crystal & space group & case & theory & remark & result \\
\hline
weberite-type Na2NiCrF7 & - & neutral Ni-on-Cr antisite, periodic cell with 44 atoms & optPBE-vdW & not the ground state & net spin moment of the cell 18 μB; largest spin moment on one atom 2.767 μB \\
brannerite-type UTi2O6 & - & (110) face, slab thickness = 6.8 Å & DFT (r2SCAN) & - & surface energy 0.8 J/m2 \\
Sc6GeTe3S2 & C2 & - & DFT (r2SCAN) & - & mean distance from S to its 6 nearest neighbours 2.700 Å; mean distance from Te to its 6 nearest neighbours 2.939 Å \\
Si5C3 & I-42m & neutral missing Si atom (3-fold site), periodic cell with 40 atoms & DFT (r2SCAN) & - & largest shift of a host atom 1.958 Å \\
VMo3Ge5Si3 & Pm & Al incorporated on the Ge sublattice (site 1 of 5), substituted fraction x = 1/10 & r2SCAN+SOC & - & density of states within about 0.4 eV of the Fermi level 0.346 states/eV per atom \\
BaRh2GaAs & I4mm & - & HISS & - & calculated band gap 0.0 eV \\
RbCdZrF7 & Cmcm & Cs incorporated on the Rb sublattice, substituted fraction x = 1/4 & hybrid DFT (HSE06) & - & calculated widest gap near the Fermi level 7.421 eV; calculated gap between filled and empty levels 7.421 eV \\
Ba2AuAs & Fm-3m & - & DFT (PBEsol) & - & bulk modulus 41 GPa \\
TaMoN & Cm & - & DFT (r2SCAN) & - & density of states within about 0.4 eV of the Fermi level 0.545 states/eV per atom \\
Cd2HgS2Te & I-4m2 & Zn substituting for Cd, 1 in 10 & hybrid DFT (HSE06) & - & calculated widest gap near the Fermi level 0.985 eV; calculated gap between filled and empty levels 0.985 eV \\
Ca4PdN2 & Cmcm & La substituting for Ca (4-fold site), 1 in 16 & DFT (r2SCAN) & - & lattice constant a 3.678 Å; lattice constant b 12.16 Å; lattice constant c 12.39 Å; mean distance from the doped site to its 4 nearest neighbours 2.576 Å; change in volume per atom 1.347 % \\
AgIn4AlTe8 & P-42m & Sb incorporated on the Te sublattice (next to 1 Ag and 2 In), substituted fraction x = 1/16 & DD-RSH-CAM & - & largest spin moment on one atom 0.343 μB \\
Zn3CdSSe2Te & Ima2 & - & MACE-MPA-0 (machine-learned potential) & - & formation energy -0.6 eV/atom \\
Hf2Ta5NbC8 & R3m & Zr substituting for Hf (site 2 of 2), 16.7% Zr & DFT (r2SCAN) & - & lattice constant a 3.189 Å; lattice constant c 62.43 Å; mean distance from the doped site to its 6 nearest neighbours 2.308 Å; change in volume per atom 0.179 % \\
Ni3P & - & (001)-oriented film, ~10 Å thick & PBEsol+DMFT & - & largest lasting moment of a d shell in the paramagnet 0.101 μB; largest instantaneous moment of a d shell 0.994 μB; mass enhancement of the quasiparticles 1.415 \\
InGa2TeSSe & Cm & - & M06-SX & - & calculated band gap 1.6 eV \\
Zr3In2Al & P4/mmm & (110) face, slab thickness = 6.5 Å & SevenNet-0 (machine-learned potential) & - & surface energy 1.4 J/m2 \\
Mo2AsS2 & P21/m & (010) face, slab thickness = 4.7 Å & DFT (r2SCAN) & - & surface energy 1.1 J/m2 \\
Ni2AuIn & P6mm & - & PET-OMat-S (machine-learned potential) & - & elastic constant C44 36.45 GPa; Poisson's ratio (Hill average) 0.343; longitudinal speed of sound in a polycrystal 3.873 km/s; transverse speed of sound in a polycrystal 1.895 km/s; elastic Debye temperature 248.0 K \\
AmOCl & P4/nmm & - & PBEsol+U & - & largest spin moment on one atom 5.340 μB \\
Sn2SSe3 & P-1 & two-dimensional (2D) nanosheet, 1L & HSE06+D3 & - & calculated band gap 1.6 eV \\
Sn2Ge6S4Te3Se & Cm & - & DFT (PBEsol) & - & energy of mixing from SnGe3S2Se2 and SnGe3S2Te2 in the R3m structure 2.936 meV/atom \\
MnNiSe3 & R-3 & - & PET-OMat-S (machine-learned potential) & - & volume 18 Å³/atom \\
Hf4FeSi & P4/mcc & (101) face, slab thickness = 8.2 Å & r2SCAN+rVV10 & - & surface energy 2.3 J/m2 \\